DFT results

Compound & Space group & System & Functional & Minimum P-Ni distance [Å] & Distance from P to the nearest ideal Ni lattice site [Å] & P jump distance [Å] \\
\hline
cubic nickel & Fm$\bar{3}$m, #225 & diffusion of interstitial P, ferromagnetic, highest transition state on the 3D diffusion path, P with 6 Ni neighbors & RPBE & 1.95 & 1.27 & 2.51 \\